DFT-r2SCAN predicts that platinum-electrode stack, Pt(111)/a-SiO2/Pt(111), with one oxygen vacancy (8.5 Å from the electrode's outer plane at interface 1, in the amorphous SiO2, at a site bonded to 2 Si, 9.9×10¹³ per cm²) (remark: one site in one model) has a charge state q(EF = EF,electrode) of 0.00 e, a ΔN_Bader of the electrode due to the defect (positive for electrons gained) of -0.05 and a shortest distance across the vacancy, Si-Si of 2.38 Å.
DFT-HSE06 predicts that an O vacancy in a stack of amorphous HfO2 and amorphous SiO2 between TiN(001) electrodes with 1.7 more O per nm² (9.1 Å from the electrode's outer plane at interface 1 (with the amorphous HfO2) and 3.2 Å from the boundary between the oxides, in the amorphous HfO2, at a site bonded to 4 Hf, 8.6×10¹³ per cm²) (remark: one site in one model) has a charge state q(EF = EF,electrode) of 0.00 e, a ΔN_Bader of the electrode due to the defect (positive for electrons gained) of 0.04 and a shortest distance across the vacancy, Hf-Hf of 3.06 Å.
LAK predicts that O_i in the Mo(110)-electrode/amorphous SiO2/Mo(110)-electrode stack with 1.8 nm⁻² of excess O (7.6 Å from the electrode's outer plane at interface 1, in the amorphous SiO2, 8.9×10¹³ per cm²) (remark: one site in one model; the defect moves or rebonds away from this site; includes another atom's leaving its site) has a charge state q(EF = EF,electrode) of -2 e, a ΔN_Bader of the electrode due to the defect (positive for electrons gained) of -0.97 and a Q_Bader(O) of -1.70 e.
DFT-r2SCAN gives an O vacancy in a stack of monoclinic HfO2(001) sandwiched between TaC(001) electrodes (9.0 Å from the electrode's outer plane at interface 1, in the monoclinic HfO2, at a site bonded to 3 Hf, 7.5×10¹³ per cm²) (remark: one site in one model) a charge state q(EF = EF,electrode) of 0.00 e, a ΔN_Bader of the electrode due to the defect (positive for electrons gained) of -0.01 and a shortest distance across the vacancy, Hf-Hf of 3.32 Å.
DFT-r2SCAN predicts that an O vacancy in a stack of amorphous HfO2 between Ti3AlC(001) electrodes (9.2 Å from the electrode's outer plane at interface 1, in the amorphous HfO2, at a site bonded to 4 Hf, 7.2×10¹³ per cm²) (remark: one site in one model; the oxide holds a little charge at the Fermi level) has a charge state q(EF = EF,electrode) of 0.00 e.
LAK predicts that oxygen vacancy in TiN(001)/a-ZrO2/TiN(001) stack (+5.2 O/nm²) (6.0 Å from the electrode's outer plane at interface 1, in the amorphous ZrO2, at a site bonded to 3 Zr, 8.6×10¹³ per cm²) (remark: one site in one model; the defect moves or rebonds away from this site; includes another atom's leaving its site) has a charge state q(EF = EF,electrode) of 2 e and a ΔN_Bader of the electrode due to the defect (positive for electrons gained) of 0.82.
DFT-HSE06 predicts that an O vacancy in a stack of monoclinic HfO2(001) sandwiched between TaN(001) electrodes (6.2 Å from the electrode's outer plane at interface 2, in the monoclinic HfO2, at a site bonded to 3 Hf, 7.5×10¹³ per cm²) (remark: one site in one model) has a charge state q(EF = EF,electrode) of 0.00 e and a shortest distance across the vacancy, Hf-Hf of 3.26 Å.
LAK gives the O vacancy in W(110)/a-Al2O3/W(110) with Δn_O = +6.2 nm⁻² (9.5 Å from the electrode's outer plane at interface 2, in the amorphous Al2O3, at a site bonded to 3 Al, 8.8×10¹³ per cm²) (remark: one site in one model) a charge state q(EF = EF,electrode) of 0.00 e.
LAK gives interstitial H in a stack of amorphous HfO2 between Ru(0001) electrodes (7.5 Å from the electrode's outer plane at interface 1, in the amorphous HfO2, 10.5×10¹³ per cm²) (remark: one site in one model) a charge state q(EF = EF,electrode) of 1 e, a ΔN_Bader of the electrode due to the defect (positive for electrons gained) of 0.42 and a Q_Bader(H) of 0.63 e.
DFT-r2SCAN predicts that Al-substituted Si site in an a-SiO2 stack with Ru(0001) electrodes on both sides and 1.1 more O per square nanometre (8.4 Å from the electrode's outer plane at interface 1, in the amorphous SiO2, at a site bonded to 4 O, 10.5×10¹³ per cm²) (remark: one site in one model) has a charge state q(EF = EF,electrode) of -1 e, a ΔN_Bader of the electrode due to the defect (positive for electrons gained) of -0.55, a Q_Bader(Al) of 2.60 e and a nearest-neighbor distance of the Al atom, to O of 1.73 Å.
DFT-r2SCAN predicts that La_Hf in an MIM capacitor (monoclinic HfO2(010) dielectric, Mo(110) electrodes, 5.6 extra O/nm²) (10.6 Å from the electrode's outer plane at interface 2, in the monoclinic HfO2, at a site bonded to 7 O, 9.4×10¹³ per cm²) (remark: one site in one model) has a charge state q(EF = EF,electrode) of -1 e, a ΔN_Bader of the electrode due to the defect (positive for electrons gained) of -0.39, a Q_Bader(La) of 2.14 e and a nearest-neighbor distance of the La atom, to O of 2.24 Å.
DFT-r2SCAN gives H interstitial in an amorphous HfO2 stack sandwiched between TiN(001) electrodes, with 5.2 more O atoms per nm² (9.9 Å from the electrode's outer plane at interface 1, in the amorphous HfO2, 8.6×10¹³ per cm²) (remark: one site in one model) a charge state q(EF = EF,electrode) of 1 e, a ΔN_Bader of the electrode due to the defect (positive for electrons gained) of 0.34, a Q_Bader(H) of 0.63 e and a nearest-neighbor distance of the H atom, to O of 0.970 Å.
LAK predicts that La on the Al site of an amorphous Al2O3 film stacked between Ru(0001) electrodes (8.9 Å from the electrode's outer plane at interface 2, in the amorphous Al2O3, at a site bonded to 4 O, 10.5×10¹³ per cm²) (remark: one site in one model; the defect moves or rebonds away from this site) has a charge state q(EF = EF,electrode) of 0.00 e, a ΔN_Bader of the electrode due to the defect (positive for electrons gained) of 0.08 and a Q_Bader(La) of 2.22 e.
DFT-HSE06 predicts that F on O's site in a stack of amorphous Ta2O5 between TiN(001) electrodes with 5.2 more O per nm² (10.6 Å from the electrode's outer plane at interface 1, in the amorphous Ta2O5, at a site bonded to 2 Ta, 8.6×10¹³ per cm²) (remark: one site in one model) has a charge state q(EF = EF,electrode) of 1 e, a ΔN_Bader of the electrode due to the defect (positive for electrons gained) of 0.28, a nearest-neighbor distance of the F atom, to Ta of 2.14 Å and a Q_Bader(F) of -0.78 e.
LAK gives an O vacancy in a stack of amorphous Al2O3 between TiN(001) electrodes (5.3 Å from the electrode's outer plane at interface 2, in the amorphous Al2O3, at a site bonded to 3 Al, 8.6×10¹³ per cm²) (remark: one site in one model) a charge state q(EF = EF,electrode) of 0.00 e.
DFT-r2SCAN predicts that F on O's site in a stack of amorphous Al2O3 between TaN(001) electrodes with 4.8 more O per nm² (8.9 Å from the electrode's outer plane at interface 1, in the amorphous Al2O3, at a site bonded to 3 Al, 8.0×10¹³ per cm²) (remark: one site in one model) has a charge state q(EF = EF,electrode) of 1 e, a ΔN_Bader of the electrode due to the defect (positive for electrons gained) of 0.39, a Q_Bader(F) of -0.95 e and a nearest-neighbor distance of the F atom, to Al of 1.79 Å.
LAK predicts that oxygen vacancy in TiN(001)/a-SiO2/TiN(001) stack (+1.7 O/nm²) (8.3 Å from the electrode's outer plane at interface 2, in the amorphous SiO2, at a site bonded to 2 Si, 8.6×10¹³ per cm²) (remark: one site in one model) has a charge state q(EF = EF,electrode) of 0.00 e and a ΔN_Bader of the electrode due to the defect (positive for electrons gained) of 0.00.
DFT-HSE06 gives the O vacancy in W(110)/a-HfO2/W(110) with Δn_O = +6.2 nm⁻² (5.7 Å from the electrode's outer plane at interface 1, in the amorphous HfO2, at a site bonded to 4 Hf, 8.8×10¹³ per cm²) (remark: one site in one model; includes another atom's leaving its site; the charge is unsure) a charge state q(EF = EF,electrode) of 2 e.
DFT-HSE06 predicts that lanthanum on hafnium's site in a stack of monoclinic HfO2(010) sandwiched between Pt(111) electrodes (10.5 Å from the electrode's outer plane at interface 2, in the monoclinic HfO2, at a site bonded to 7 O, 9.4×10¹³ per cm²) (remark: one site in one model; run without spin) has a charge state q(EF = EF,electrode) of -1 e, a ΔN_Bader of the electrode due to the defect (positive for electrons gained) of -0.39, a nearest-neighbor distance of the La atom, to O of 2.25 Å and a Q_Bader(La) of 2.18 e.